Computed values

## alpha-GaN, Mn–Mg defect pair (MnGa–MgGa), charge 0, spin 3/2, about Cs symmetry, nucleus: Ga with 4 N at 1.90 to 2.01 Å, 3.23 Å from the atom with the most spin, mean of 2 alike
PBEsol on HSE06 geometries results
remark: the isotropic part lacks core polarization
isotropic ⁶⁹Ga hyperfine coupling a: 30.6 MHz
axial ⁶⁹Ga hyperfine coupling b (A∥ = a + 2b): 1.87 MHz

## monoclinic Ga2O3, Ti–Si defect pair (TiGa–SiGa), charge +1, spin 1/2, on the Ga site with 4 O at a mean 1.84 Å and the Ga site with 6 O at a mean 2.00 Å, about Cs symmetry, nucleus: Ga with 4 O at 1.83 to 1.87 Å, 3.46 Å from the atom with the most spin, mean of 2 alike
PBEsol on HSE06 geometries results
remark: rough, as it's sensitive to the k-mesh; the isotropic part lacks core polarization
isotropic ⁶⁹Ga hyperfine coupling a: 5.10 MHz
axial ⁶⁹Ga hyperfine coupling b (A∥ = a + 2b): 0.32 MHz

## GaInO4Zn [P2/m], vacancy–W defect pair (VZn–WIn), Ga and Zn ordered in rows, charge 0, spin 1/2, on the In site with 6 O at a mean 2.19 Å, about C1 symmetry, nucleus: Ga with 5 O at 1.86 to 2.04 Å, 3.15 Å from the atom with the most spin
r2SCAN on HSE06 geometries results
remark: sensitive to the k-mesh; the isotropic part lacks core polarization; in a test radical the isotropic part was over 25% off the all-electron value
isotropic ⁶⁹Ga hyperfine coupling a: 202 MHz
axial ⁶⁹Ga hyperfine coupling b (A∥ = a + 2b): 2.35 MHz

## zincblende AsGa [F-43m], vacancy–C defect pair (VAs–CAs), charge +1, spin 1/2, about Cs symmetry, nucleus: Ga with 3 As at 2.44 to 2.45 Å, with the most spin
r2SCAN on HSE06 geometries results
remark: this charge is never the stable one; the isotropic part lacks core polarization; in a test radical the isotropic part was over 25% off the all-electron value
isotropic ⁶⁹Ga hyperfine coupling a: 618 MHz
axial ⁶⁹Ga hyperfine coupling b (A∥ = a + 2b): 66.5 MHz

## cubic GaP, Ga antisite on the P site (GaP), charge -1, spin 1/2, about Cs symmetry, nucleus: Ga with 3 P at 2.35 to 2.37 Å and 1 Ga at 2.52 Å, 2.52 Å from the atom with the most spin
DD-PBE0 on HSE06 geometries results
remark: the isotropic part lacks core polarization
isotropic ⁶⁹Ga hyperfine coupling a: 567 MHz
axial ⁶⁹Ga hyperfine coupling b (A∥ = a + 2b): 71.9 MHz

## 4H-CSi [P6_3mc], Ga–Ga defect pair (GaSi–GaSi), 4H polytype, charge -1, spin 1/2, on the hexagonal site of Si and the hexagonal site of Si, about Cs symmetry, nucleus: Ga with 4 C at 1.98 to 2.03 Å, part of the defect, 2.01 Å from the atom with the most spin, mean of 2 alike
PBEsol on HSE06 geometries results
remark: the isotropic part lacks core polarization
isotropic ⁶⁹Ga hyperfine coupling a: -44.5 MHz
axial ⁶⁹Ga hyperfine coupling b (A∥ = a + 2b): 17.6 MHz